r2SCAN-D4/SMD//B3LYP-D4 run on Ge–O bond cleavage in Ge(OH)3-OH by HF with H3O⁺ in aqueous solution, 3 further explicit waters, etchant at 1 mol/L, its parts already together, associative path (remark: this method missed its lab check) finished: effective activation Gibbs energy at 25 °C (maximum rise above the lowest preceding minimum, reactants included) = 29.4 kJ/mol, log10 k (Eyring, per bond, k in s⁻¹, 25 °C, 1 M preassociated etchant) = 7.7
r2SCAN-D4/SMD//B3LYP-D4 run on the aqueous oxidation of the Si-Si bond of SiH2(OH)-Si(SiH3)(GeH3)2 (a cluster model of SiGe) by H2O2, 3 further explicit waters, etchant at 1 mol/L, multistep oxidation (remark: this method missed its lab check) finished: effective activation Gibbs energy at 25 °C (maximum rise above the lowest preceding minimum, reactants included) = 62.1 kJ/mol, decadic logarithm of the Eyring–Polanyi rate per bond in s⁻¹ at 25 °C with etchant at 1 mol dm⁻³ = 1.9
ωB97M-V/C-PCM//B3LYP-D4 run on Si-H bond oxidation by HO2⁻ in water (Si cluster model Si(SiH3)3-H), 3 further explicit waters, etchant at 1 mol/L, multistep oxidation (remark: this method missed its lab check; probably too high, as this functional overestimates saddles with a long O-O bond) finished: effective activation Gibbs energy at 25 °C (maximum rise above the lowest preceding minimum, reactants included) = 84.9 kJ/mol, decadic logarithm of the Eyring–Polanyi rate per bond in s⁻¹ at 25 °C with etchant at 1 mol dm⁻³ = -2.1
LC-ωPBE-D3(BJ)/SMD//B3LYP-D4 run on aqueous cleavage of the Si-Si bond of Si(OSiH3)3-SiH3 (a cluster model of silicon under its native oxide) by F⁻, 3 further explicit waters, etchant at 1 mol/L, associative path (remark: this method missed its lab check) finished: effective activation Gibbs energy at 25 °C (maximum rise above the lowest preceding minimum, reactants included) = 83.3 kJ/mol, decadic logarithm of the Eyring–Polanyi rate per bond in s⁻¹ at 25 °C with etchant at 1 mol dm⁻³ = -1.8
ωB97M-V/SMD//B3LYP-D4 run on breaking of the In-O bond in a cluster model of In2O3, InF2(H2O)-OIn(OH)2(H2O), on reaction with HF in the aqueous phase, 3 further explicit waters, etchant at 1 mol/L, a path on which the metal first binds the new group (remark: this method missed its lab check; the metal has fewer neighbors than in many solids, so may react far more easily than its film; the metal may hold too few waters; ωB97M-V's barriers on metals are below measured ones; forms with a further bridge, which can be much lower, were left out) finished: effective activation Gibbs energy at 25 °C (maximum rise above the lowest preceding minimum, reactants included) = 51.1 kJ/mol, decadic logarithm of the Eyring–Polanyi rate per bond in s⁻¹ at 25 °C with etchant at 1 mol dm⁻³ = 3.8
DLPNO-CCSD(T)/CBS//B3LYP-D4 plus ωB97M-V/SMD solvation run on Si-O bond cleavage in Si(OH)3-OH by HF in aqueous solution, 1 further explicit water, etchant at 1 mol/L, an alternative to the lowest path found, associative path (remark: this method missed its lab check) finished: effective activation Gibbs energy at 25 °C (maximum rise above the lowest preceding minimum, reactants included) = 87.5 kJ/mol
ωB97M-V/C-PCM//B3LYP-D4 run on Si–O bond cleavage in SiF3-OSi(OSiH3)3 (a cluster model of SiO2) by HF2⁻ in aqueous solution, 3 further explicit waters, etchant at 1 mol/L, associative path (remark: this method missed its lab check; rough, as its top isn't a saddle) finished: effective activation Gibbs energy at 25 °C (maximum rise above the lowest preceding minimum, reactants included) = 32.1 kJ/mol, decadic logarithm of the Eyring–Polanyi rate per bond in s⁻¹ at 25 °C with etchant at 1 mol dm⁻³ = 7.2
PBE0-D3(BJ)/SMD//B3LYP-D4 run on the aqueous cleavage of the Si-N bond of Si(NHSiH3)2(NH2)-NHSiH3 (a cluster model of silicon nitride) by water, 3 further explicit waters, in pure water, associative path (remark: this method missed its lab check; ωB97M-V's Si-N barriers are far below those from measured etch rates) finished: effective activation Gibbs energy at 25 °C (maximum rise above the lowest preceding minimum, reactants included) = 80.5 kJ/mol, log10 of the pseudo-first-order Eyring rate constant per bond in s⁻¹ at 25 °C in pure water = -1.3
LC-ωPBE-D3(BJ)/SMD//B3LYP-D4 run on hydrolytic cleavage of the silicon–oxygen bond of the low-k organosilicate model compound Si(CH3)(OH)2-OSiH3 by H3O⁺ in aqueous acid, 3 further explicit waters, etchant at 1 mol/L, associative path (remark: this method missed its lab check; probably too high, as the hydronium must stay beside the bond) finished: effective activation Gibbs energy at 25 °C (maximum rise above the lowest preceding minimum, reactants included) = 88.7 kJ/mol, decadic logarithm of the Eyring–Polanyi rate per bond in s⁻¹ at 25 °C with etchant at 1 mol dm⁻³ = -2.7
ωB97M-V/C-PCM//B3LYP-D4 run on Si-Si oxidation step for Si in HCl/H2O2/H2O solution (cluster model: SiH(SiH3)2-SiH3), 3 further explicit waters, etchant at 1 mol/L, its parts already together, one-step oxidation (remark: this method missed its lab check) finished: effective activation Gibbs energy at 25 °C (maximum rise above the lowest preceding minimum, reactants included) = 142.0 kJ/mol, log10 k (Eyring, per bond, k in s⁻¹, 25 °C, 1 M preassociated etchant) = -12.1
DLPNO-CCSD(T)/CBS//B3LYP-D4 plus ωB97M-V/SMD solvation run on reaction Si(SiH3)2(OH)-SiH3 + H2O (Si-Si cleavage, aqueous, Si cluster model), 2 further explicit waters, in pure water, a second alternative to the lowest path found, direct path with no adduct (remark: this method missed its lab check) finished: effective activation Gibbs energy at 25 °C (maximum rise above the lowest preceding minimum, reactants included) = 137.1 kJ/mol
r2SCAN-D4/SMD//B3LYP-D4 run on reaction of ZrF3-NHZr(OH)3 (a model cluster for the oxidized zirconium nitride surface) with H2O2 in water that breaks the Zr–N bond without O–O cleavage, 3 further explicit waters, etchant at 1 mol/L, a path on which the metal first binds the new group (remark: this method missed its lab check; the metal has fewer neighbors than in many solids, so may react far more easily than its film; the metal may hold too few waters; ωB97M-V's barriers on metals are below measured ones; forms with a further bridge, which can be much lower, were left out) finished: effective activation Gibbs energy at 25 °C (maximum rise above the lowest preceding minimum, reactants included) = 45.8 kJ/mol, decadic logarithm of the Eyring–Polanyi rate per bond in s⁻¹ at 25 °C with etchant at 1 mol dm⁻³ = 4.8
LC-ωPBE-D3(BJ)/SMD//B3LYP-D4 run on reaction SiH2F-SiH3 + H2O (Si-Si cleavage, aqueous, Si cluster model), 3 further explicit waters, in pure water, an alternative to the lowest path found, associative path (remark: this method missed its lab check) finished: effective activation Gibbs energy at 25 °C (maximum rise above the lowest preceding minimum, reactants included) = 108.3 kJ/mol
PBE0-D3(BJ)/SMD//B3LYP-D4 run on HF-mediated Si–N bond cleavage in the Si(NH2)3-NH2 cluster model of SiN_x in water, 3 further explicit waters, etchant at 1 mol/L, associative path (remark: this method missed its lab check; ωB97M-V's Si-N barriers are far below those from measured etch rates) finished: effective activation Gibbs energy at 25 °C (maximum rise above the lowest preceding minimum, reactants included) = 21.1 kJ/mol, decadic logarithm of the Eyring–Polanyi rate per bond in s⁻¹ at 25 °C with etchant at 1 mol dm⁻³ = 9.1
ωB97M-V/SMD//B3LYP-D4 run on HF attack with Si–N bond breaking at the Si(OH)2-NH site of a Si(OH)2NH(SiH2NH)3 ring cluster representing silicon nitride in aqueous medium, 3 further explicit waters, etchant at 1 mol/L, an alternative to the lowest path found, associative path (remark: this method missed its lab check; ωB97M-V's Si-N barriers are far below those from measured etch rates) finished: effective activation Gibbs energy at 25 °C (maximum rise above the lowest preceding minimum, reactants included) = 56.1 kJ/mol
ωB97M-V/SMD//B3LYP-D4 run on rupture of the Si–N bond of Si(NHSiH3)2(OH)-NHSiH3 (a model cluster for silicon nitride) by a water molecule with the aid of ethane-1,2-diamine in aqueous solution, 3 further explicit waters, etchant at 1 mol/L, an alternative to the lowest path found, associative path (remark: this method missed its lab check; ωB97M-V's Si-N barriers are far below those from measured etch rates) finished: effective activation Gibbs energy at 25 °C (maximum rise above the lowest preceding minimum, reactants included) = 63.4 kJ/mol
LC-ωPBE-D3(BJ)/SMD//B3LYP-D4 run on Ge–Si bond cleavage in Ge(SiH3)(OH)2-SiH3 (a cluster model of SiGe) by HF together with H3O⁺ in aqueous solution, 3 further explicit waters, etchant at 1 mol/L, its parts already together, associative path (remark: this method missed its lab check; ωB97M-V's barriers for Ge and SiGe are far above those from measured etch rates) finished: effective activation Gibbs energy at 25 °C (maximum rise above the lowest preceding minimum, reactants included) = 175.1 kJ/mol, log10 k (Eyring, per bond, k in s⁻¹, 25 °C, 1 M preassociated etchant) = -17.9
r2SCAN-D4/SMD//B3LYP-D4 run on aqueous Ge–Ge hydrolysis of the germanium model cluster Ge(GeH3)(OH)2–GeH3, 3 further explicit waters, in pure water, associative path (remark: this method missed its lab check; ωB97M-V's barriers for Ge and SiGe are far above those from measured etch rates) finished: effective activation Gibbs energy at 25 °C (maximum rise above the lowest preceding minimum, reactants included) = 122.1 kJ/mol, log10 of the pseudo-first-order Eyring rate constant per bond in s⁻¹ at 25 °C in pure water = -8.6
LC-ωPBE-D3(BJ)/SMD//B3LYP-D4 run on Si–N bond cleavage by aqueous HF2⁻ in the silicon nitride cluster model Si(NH2)2F-NHSiH3, 1 further explicit water, etchant at 1 mol/L, an alternative to the lowest path found, associative path (remark: this method missed its lab check; with so few waters the separated reactants lie too high, so the etchant seems too reactive; ωB97M-V's Si-N barriers are far below those from measured etch rates) finished: effective activation Gibbs energy at 25 °C (maximum rise above the lowest preceding minimum, reactants included) = 50.1 kJ/mol
ωB97M-V/SMD//B3LYP-D4 run on Ge-H scission by HF2⁻ (aq., Ge(GeH3)2(SiH3)-H cluster for SiGe), 3 further explicit waters, etchant at 1 mol/L, direct path with no adduct (remark: this method missed its lab check; ωB97M-V's barriers for Ge and SiGe are far above those from measured etch rates) finished: effective activation Gibbs energy at 25 °C (maximum rise above the lowest preceding minimum, reactants included) = 134.3 kJ/mol, decadic logarithm of the Eyring–Polanyi rate per bond in s⁻¹ at 25 °C with etchant at 1 mol dm⁻³ = -10.7, log_10 of the second-order transition-state theory rate constant per bond in M⁻¹ s⁻¹ (25 °C, dilute limit) = -10.7
r2SCAN-D4/SMD//B3LYP-D4 run on aqueous-phase hydrolysis of the Si-O linkage by water in the SiF3-OSi(OSiH3)3 cluster representing SiO2, 3 further explicit waters, in pure water, associative path (remark: this method missed its lab check) finished: effective activation Gibbs energy at 25 °C (maximum rise above the lowest preceding minimum, reactants included) = 36.5 kJ/mol, log10 of the pseudo-first-order Eyring rate constant per bond in s⁻¹ at 25 °C in pure water = 6.4
PBE0-D3(BJ)/SMD//B3LYP-D4 run on the aqueous cleavage of the Si-B bond of Si(OH)3-BH3⁻ (a cluster model of boron-doped silicon) by water, 3 further explicit waters, in pure water, an alternative to the lowest path found, direct path with no adduct (remark: this method missed its lab check) finished: effective activation Gibbs energy at 25 °C (maximum rise above the lowest preceding minimum, reactants included) = 128.8 kJ/mol
ωB97M-V/C-PCM//B3LYP-D4 run on breaking of the Si-O bond in a cluster model of SiO2, Si(OSiH3)2F-OSiH3, on reaction with NH3 in the aqueous phase, 3 further explicit waters, etchant at 1 mol/L, associative path (remark: this method missed its lab check) finished: effective activation Gibbs energy at 25 °C (maximum rise above the lowest preceding minimum, reactants included) = 86.0 kJ/mol, decadic logarithm of the Eyring–Polanyi rate per bond in s⁻¹ at 25 °C with etchant at 1 mol dm⁻³ = -2.3
PBE0-D3(BJ)/SMD//B3LYP-D4 run on the aqueous cleavage of the Ge-O bond of Ge(OH)3-OH by HF2⁻, 3 further explicit waters, etchant at 1 mol/L, associative path (remark: this method missed its lab check) finished: effective activation Gibbs energy at 25 °C (maximum rise above the lowest preceding minimum, reactants included) = 30.4 kJ/mol, decadic logarithm of the Eyring–Polanyi rate per bond in s⁻¹ at 25 °C with etchant at 1 mol dm⁻³ = 7.5
ωB97M-V/SMD//B3LYP-D4 run on aqueous Si-N bond rupture in the Si(OSiH3)3-NHSiH3 cluster model of Si oxynitride with OH⁻ as the etching species, 3 further explicit waters, etchant at 1 mol/L, associative path (remark: this method missed its lab check; ωB97M-V's Si-N barriers are far below those from measured etch rates) finished: effective activation Gibbs energy at 25 °C (maximum rise above the lowest preceding minimum, reactants included) = 39.9 kJ/mol, decadic logarithm of the Eyring–Polanyi rate per bond in s⁻¹ at 25 °C with etchant at 1 mol dm⁻³ = 5.8, log_10 of the second-order transition-state theory rate constant per bond in M⁻¹ s⁻¹ (25 °C, dilute limit) = 5.8
r2SCAN-D4/SMD//B3LYP-D4 run on aqueous oxidation of the Si-Si bond of Si(OH)-Si at a corner of a ten-atom cage cut from silicon and capped with H, as on a (111) face (a cluster model of silicon) by peracetic acid, 3 further explicit waters, etchant at 1 mol/L, multistep oxidation (remark: this method missed its lab check) finished: effective activation Gibbs energy at 25 °C (maximum rise above the lowest preceding minimum, reactants included) = 65.6 kJ/mol, decadic logarithm of the Eyring–Polanyi rate per bond in s⁻¹ at 25 °C with etchant at 1 mol dm⁻³ = 1.3
ωB97M-V/C-PCM//B3LYP-D4 run on H2O2-induced oxidation in water of the Ga–As linkage in a Ga(OH)2(H2O)–AsH2 cluster representing GaAs, 1 further explicit water, etchant at 1 mol/L, an alternative to the lowest path found, multistep oxidation (remark: this method missed its lab check; rough, as a constrained structure stands in for a saddle; probably too high, as this functional overestimates saddles with a long O-O bond; the metal has fewer neighbors than in many solids, so may react far more easily than its film; the metal may hold too few waters; ωB97M-V's barriers on metals are below measured ones) finished: effective activation Gibbs energy at 25 °C (maximum rise above the lowest preceding minimum, reactants included) = 122.6 kJ/mol
ωB97M-V/SMD//B3LYP-D4 run on aqueous cleavage of the Si-As bond of Si(OH)3-AsH2 (a cluster model of arsenic-doped silicon) by HF, 3 further explicit waters, etchant at 1 mol/L, associative path (remark: this method missed its lab check) finished: effective activation Gibbs energy at 25 °C (maximum rise above the lowest preceding minimum, reactants included) = 58.5 kJ/mol, decadic logarithm of the Eyring–Polanyi rate per bond in s⁻¹ at 25 °C with etchant at 1 mol dm⁻³ = 2.5, log_10 of the second-order transition-state theory rate constant per bond in M⁻¹ s⁻¹ (25 °C, dilute limit) = 2.5
r2SCAN-D4/SMD//B3LYP-D4 run on reaction of Si(NH2)(OH)2-NH2 (SiN cluster model) with liquid water to break the Si-N bond, 3 further explicit waters, in pure water, a second alternative to the lowest path found, associative path (remark: this method missed its lab check; ωB97M-V's Si-N barriers are far below those from measured etch rates) finished: effective activation Gibbs energy at 25 °C (maximum rise above the lowest preceding minimum, reactants included) = 41.6 kJ/mol
r2SCAN-D4/SMD//B3LYP-D4 run on silicon oxidation by aqueous H2O2 in the cluster approximation (Si-Si bond of Si(SiH3)3-SiH3), 3 further explicit waters, etchant at 1 mol/L, multistep oxidation (remark: this method missed its lab check) finished: effective activation Gibbs energy at 25 °C (maximum rise above the lowest preceding minimum, reactants included) = 87.5 kJ/mol, decadic logarithm of the Eyring–Polanyi rate per bond in s⁻¹ at 25 °C with etchant at 1 mol dm⁻³ = -2.5
ωB97M-V/C-PCM//B3LYP-D4 run on H2O2-induced oxidation in water of the Al–Sb linkage in an Al(OH)2(H2O)–SbH2 cluster representing AlSb, 3 further explicit waters, etchant at 1 mol/L, multistep oxidation (remark: this method missed its lab check; the metal has fewer neighbors than in many solids, so may react far more easily than its film; the metal may hold too few waters; ωB97M-V's barriers on metals are below measured ones) finished: effective activation Gibbs energy at 25 °C (maximum rise above the lowest preceding minimum, reactants included) = 58.0 kJ/mol, decadic logarithm of the Eyring–Polanyi rate per bond in s⁻¹ at 25 °C with etchant at 1 mol dm⁻³ = 2.6
ωB97M-V/C-PCM//B3LYP-D4 run on the aqueous cleavage of the Si-Cl bond of Si(OSiH3)(OH)2-Cl (a cluster model of SiO2 with leftover Cl) by OH⁻, 3 further explicit waters, etchant at 1 mol/L, direct path with no adduct (remark: this method missed its lab check) finished: effective activation Gibbs energy at 25 °C (maximum rise above the lowest preceding minimum, reactants included) = 44.6 kJ/mol, decadic logarithm of the Eyring–Polanyi rate per bond in s⁻¹ at 25 °C with etchant at 1 mol dm⁻³ = 5.0